{"compound": "α-cristobalite SiO2(101) with 4.9 single silanols per nm²", "system": "butanethiol adsorbed, 1.63 nm² cell", "method": "transition-state theory on optB88-vdW//r²SCAN+rVV10", "remark": "not checked against measurements", "Arrhenius activation energy Ea,des for desorption of the intact molecule, T = 250 °C [eV]": 0.71, "log10 of the molecular desorption rate constant in s⁻¹ at 150 °C": 9.0, "log10 of the molecular desorption rate constant in s⁻¹ at 250 °C": 10.6, "log10 of the molecular desorption rate constant in s⁻¹ at 350 °C": 11.7, "log10 of the molecular desorption rate constant in s⁻¹ at 450 °C": 12.5}